Simulation summary

Q: What does DFT (PBEsol) give for Y2BiO2 (I4/mmm)?
A: The ΔHf is -2.78 eV per atom.

Task: estimate the r²SCAN+U result for Ce2AlVO6 (P21/c).
Answer: ΔHf -3.43 eV per atom

Task: estimate the DFT (r2SCAN) result for the (101) surface of Ni2B (I4/mcm) (no spin).
Answer: electron work function 4.89 eV

Q: What does r²SCAN+D4 give for the (0001) surface of joséite-B (Bi4Te2S)?
A: The surface formation energy is 0.17 J/m².

Q: What does hybrid DFT (HSE06) give for Zr11VO24 (P1)?
A: The calculated electronic band gap Eg with SOC included is 3.40 eV.

Task: estimate the time-dependent r²SCAN result for SrLaMgRuO6 (Pc).
Answer: TDDFT principal electron energy-loss peak position 31.2 eV

Task: estimate the DFT (r2SCAN) result for AgCu2PSe4 (I-42m).
Answer: ρ 5.55 g/cc, formation energy with respect to competing phases 0 meV/atom and E_coh 3.21 eV per atom

Q: What does DFT (r2SCAN) give for Hf2MoPd (Fm-3m)?
A: The bulk elastic modulus is 171 GPa.

Q: What does HSEsol give for MgGa2SnAs4 (I-42m)?
A: The calculated smallest valence-to-conduction band separation at the same k-point is 1.14 eV, the calculated electronic band gap Eg with SOC included is 1.02 eV, the ρ is 4.92 g/cc and the formation energy with respect to competing phases is 24 meV/atom.

Q: What does an optimally tuned hybrid with spin-orbit coupling give for InGa2AlO6 (Pna2_1)?
A: The calculated energy gap is 5.24 eV.

Q: What does DFT (r2SCAN) give for a RhPdSn(0 1 3) slab (Pnma)?
A: The electron work function is 4.74 eV.

Task: estimate the Boltzmann equation in r²SCAN result for LTT La2CoO4 (temperature: 300, grain: 50) (remark: without scattering by spins).
Answer: κl,avg (300 K, phonon BTE, r2SCAN) 2.43 W/m·K, worst-direction phonon thermal conductivity kph at 300 K (Boltzmann transport, r2SCAN) 2.37 W/m·K, max/min LTC anisotropy at 300 K (DFT-r2SCAN + BTE) 1.04 and r2SCAN orientationally averaged lattice thermal conductivity κ_lat for 50 nm grains at 300 K 2 W/m·K

Q: What does DFT (r2SCAN) give for a Hf2N(1 0 1) slab (P4_2/mnm)?
A: The surface formation energy is 2.56 J/m².

Q: What does DFT (r2SCAN) give for Mg3CdO4 (Cm)?
A: The ΔHf is -2.41 eV per atom.

Task: estimate the r²SCAN+rVV10 result for MgHgTe2 (R3m).
Answer: calculated energy gap 0.63 eV

Q: What does r²SCAN+rVV10 give for Ba9Nb2O(CN2)N8 (P-1)?
A: The ΔHf is -1.30 eV per atom.